Calculated properties

We ran r²SCAN+rVV10 on a-Ge6Sb40Te54 (at.%) (remark: a learned potential made the glass; this method failed its lab check; its conductivities tend to be low) and found that its Allen-Feldman thermal conductivity at 600 K is 0.153 W/m·K.
We ran r²SCAN+rVV10 on a-(ZrO2)0.529(TiO2)0.413(Nb2O5)0.058 (remark: a learned potential made the glass; this method failed its lab check; its conductivities tend to be low) and found that its Allen-Feldman thermal conductivity at 600 K is 1.25 W/m·K.
We ran r²SCAN+rVV10 on amorphous 27.4PbO·3.9Bi2O3·68.7SiO2 (remark: a learned potential made the glass; this method failed its lab check; its conductivities tend to be low) and found that its Allen-Feldman thermal conductivity at 100 K is 0.278 W/m·K, its Allen-Feldman thermal conductivity at 150 K is 0.369 W/m·K, its Allen-Feldman thermal conductivity at 200 K is 0.434 W/m·K, its Allen-Feldman thermal conductivity at 250 K is 0.483 W/m·K, its Allen-Feldman thermal conductivity at 400 K is 0.572 W/m·K and its Allen-Feldman thermal conductivity at 500 K is 0.605 W/m·K.
We ran r²SCAN+rVV10 on amorphous Ti49Hf28Ta23 oxide (remark: a learned potential made the glass; this method failed its lab check; its conductivities tend to be low) and found that its Allen-Feldman thermal conductivity at 100 K is 0.391 W/m·K, its Allen-Feldman thermal conductivity at 150 K is 0.560 W/m·K, its Allen-Feldman thermal conductivity at 200 K is 0.691 W/m·K, its Allen-Feldman thermal conductivity at 250 K is 0.788 W/m·K, its Allen-Feldman thermal conductivity at 400 K is 0.952 W/m·K and its Allen-Feldman thermal conductivity at 500 K is 1.01 W/m·K.
We ran r²SCAN+rVV10 on a-Si0.95Al0.05O1.05N0.617 (remark: a learned potential made the glass; this method failed its lab check; its conductivities tend to be low) and found that its Allen-Feldman thermal conductivity at 600 K is 1.25 W/m·K.
When a-Si0.94Sr0.06O0.48N0.974 is calculated with r²SCAN+rVV10 (remark: a learned potential made the glass; this method failed its lab check; its conductivities tend to be low), the Allen-Feldman thermal conductivity at 600 K is 1.39 W/m·K.
When a-(Al2O3)0.6(TiO2)0.4 is calculated with r²SCAN+rVV10 (remark: a learned potential made the glass; this method failed its lab check; its conductivities tend to be low), the Allen-Feldman thermal conductivity at 100 K is 0.552 W/m·K, the Allen-Feldman thermal conductivity at 150 K is 0.876 W/m·K, the Allen-Feldman thermal conductivity at 200 K is 1.13 W/m·K, the Allen-Feldman thermal conductivity at 250 K is 1.31 W/m·K, the Allen-Feldman thermal conductivity at 400 K is 1.62 W/m·K and the Allen-Feldman thermal conductivity at 500 K is 1.72 W/m·K.
We ran r²SCAN+rVV10 on a-(Al2O3)0.292(La2O3)0.246(HfO2)0.462 (remark: a learned potential made the glass; this method failed its lab check; its conductivities tend to be low) and found that its Allen-Feldman thermal conductivity at 100 K is 0.374 W/m·K, its Allen-Feldman thermal conductivity at 150 K is 0.521 W/m·K, its Allen-Feldman thermal conductivity at 200 K is 0.632 W/m·K, its Allen-Feldman thermal conductivity at 250 K is 0.712 W/m·K, its Allen-Feldman thermal conductivity at 400 K is 0.841 W/m·K and its Allen-Feldman thermal conductivity at 500 K is 0.882 W/m·K.
We ran r²SCAN+rVV10 on an amorphous solid of 3.9% Ag, 33.6% Sb, 62.5% Te by atoms (remark: a learned potential made the glass; this method failed its lab check; its conductivities tend to be low) and found that its Allen-Feldman thermal conductivity at 100 K is 0.140 W/m·K, its Allen-Feldman thermal conductivity at 150 K is 0.145 W/m·K, its Allen-Feldman thermal conductivity at 200 K is 0.147 W/m·K, its Allen-Feldman thermal conductivity at 250 K is 0.148 W/m·K, its Allen-Feldman thermal conductivity at 400 K is 0.150 W/m·K and its Allen-Feldman thermal conductivity at 500 K is 0.150 W/m·K.
When a-(HfO2)0.485(Ta2O5)0.212(SiO2)0.303 is calculated with r²SCAN+rVV10 (remark: a learned potential made the glass; this method failed its lab check; its conductivities tend to be low), the Allen-Feldman thermal conductivity at 100 K is 0.338 W/m·K, the Allen-Feldman thermal conductivity at 150 K is 0.456 W/m·K, the Allen-Feldman thermal conductivity at 200 K is 0.545 W/m·K, the Allen-Feldman thermal conductivity at 250 K is 0.612 W/m·K, the Allen-Feldman thermal conductivity at 400 K is 0.730 W/m·K and the Allen-Feldman thermal conductivity at 500 K is 0.770 W/m·K.
When a-(In2O3)0.83(Ga2O3)0.057(SiO2)0.113 is calculated with r²SCAN+rVV10 (remark: a learned potential made the glass; this method failed its lab check; its conductivities tend to be low), the Allen-Feldman thermal conductivity at 600 K is 0.853 W/m·K.
We ran r²SCAN+rVV10 on a-(ZrO2)0.72(ZnO)0.28 (remark: a learned potential made the glass; this method failed its lab check; its conductivities tend to be low) and found that its Allen-Feldman thermal conductivity at 600 K is 1.16 W/m·K.
We ran r²SCAN+rVV10 on a-(In2O3)0.537(ZnO)0.26(Ga2O3)0.089(SnO2)0.114 (remark: a learned potential made the glass; this method failed its lab check; its conductivities tend to be low) and found that its Allen-Feldman thermal conductivity at 600 K is 0.893 W/m·K.
When amorphous Ge33As17Te50 is calculated with r²SCAN+rVV10 (remark: a learned potential made the glass; this method failed its lab check; its conductivities tend to be low), the Allen-Feldman thermal conductivity at 100 K is 0.134 W/m·K, the Allen-Feldman thermal conductivity at 150 K is 0.140 W/m·K, the Allen-Feldman thermal conductivity at 200 K is 0.143 W/m·K, the Allen-Feldman thermal conductivity at 250 K is 0.144 W/m·K, the Allen-Feldman thermal conductivity at 400 K is 0.145 W/m·K and the Allen-Feldman thermal conductivity at 500 K is 0.145 W/m·K.
When a-In20Ga8Se6S66 (at.%) is calculated with r²SCAN+rVV10 (remark: a learned potential made the glass; this method failed its lab check; its conductivities tend to be low), the Allen-Feldman thermal conductivity at 100 K is 0.163 W/m·K, the Allen-Feldman thermal conductivity at 150 K is 0.182 W/m·K, the Allen-Feldman thermal conductivity at 200 K is 0.191 W/m·K, the Allen-Feldman thermal conductivity at 250 K is 0.196 W/m·K, the Allen-Feldman thermal conductivity at 400 K is 0.202 W/m·K and the Allen-Feldman thermal conductivity at 500 K is 0.203 W/m·K.
We ran r²SCAN+rVV10 on amorphous Y29Hf28Al25La18 oxide (remark: a learned potential made the glass; this method failed its lab check; its conductivities tend to be low) and found that its Allen-Feldman thermal conductivity at 600 K is 0.917 W/m·K.